Calculated properties

| formula | system | method | remark | relative activation energy for vacancy hopping vs Zr (barrier difference less binding) [eV] |
|---|---|---|---|---|
| substitutional In on the Zr site in amorphous Ru₅₀Zr₅₀ | mean over sites | PBEsol on r2SCAN geometries | the same calculation in r2SCAN missed its lab check; a learned potential made the glass; only 1 site gave a value; sites were chosen for an easy hop of the host's atom | -0.10 |